DFT results

YInV2O8 in I-4
functional: SevenNet-0 (machine-learned potential)
Voigt–Reuss–Hill shear modulus: 36.90 GPa
Young's modulus E in the Hill approximation: 101.6 GPa
C<sub>11</sub>: 217.6 GPa
C<sub>12</sub>: 121.0 GPa
C<sub>13</sub>: 102.3 GPa
C<sub>33</sub>: 167.9 GPa

sodium silver gold oxide Na<sub>6</sub>AgAuO<sub>2</sub> in P-6m2
functional: SevenNet-0 (machine-learned potential)
Voigt–Reuss–Hill shear modulus: 6.61 GPa
Young's modulus E in the Hill approximation: 17.47 GPa
C<sub>11</sub>: 23.61 GPa
C<sub>12</sub>: 7.86 GPa
C<sub>13</sub>: 9.51 GPa
C<sub>33</sub>: 58.09 GPa

Li6H5F in C2/m
functional: DFT (LDA)
Voigt–Reuss–Hill shear modulus: 47.09 GPa
Young's modulus E in the Hill approximation: 105.5 GPa
highest zone-center phonon frequency of the computed cell: 1053 cm⁻¹
energy relative to the composition-weighted average of LiF and LiH in their Fm-3m forms: 13.07 meV atom⁻¹
Voigt-Reuss-Hill Poisson ratio ν<sub>VRH</sub>: 0.121
longitudinal wave velocity of the polycrystalline aggregate: 9.636 km s⁻¹

sodium gallium iodide Na<sub>2</sub>GaI<sub>3</sub> in Immm
functional: PET-MAD-S 1.6 (machine-learned potential)
Voigt–Reuss–Hill shear modulus: 8.48 GPa
Young's modulus E in the Hill approximation: 21.72 GPa
Voigt-Reuss-Hill Poisson ratio ν<sub>VRH</sub>: 0.281
longitudinal wave velocity of the polycrystalline aggregate: 2.628 km s⁻¹
transverse acoustic velocity v<sub>T</sub> in polycrystalline form: 1.450 km s⁻¹
θ<sub>D</sub> from elastic constants: 148.4 K